Computed values

originally adsorbate-free Ge(100) with buckled dimer rows in p(2×2) order, with 6.3 HCl nm⁻² added by adsorption, reaction HCl(g) → HCl(surface, split or whole), cell area 1.28 nm² / RPBE//r2SCAN+rVV10 (remark: r2SCAN+rVV10 missed its lab check on metals; a rebuilt layer, which a real surface needn't reach) / mean differential reaction energy over the range from zero to this coverage -0.59 eV / mean energy of reaction for raising the coverage from 4.7 per nm² to this value 0.05 eV
I/Al(111) with 10.9 I atoms nm⁻² adsorbed on the originally clean surface, reaction I(g) → I(surface), cell area 0.83 nm² / r2SCAN+rVV10 (remark: this method missed its lab check; a rebuilt layer, which a real surface needn't reach) / mean differential reaction energy over the range from zero to this coverage -2.27 eV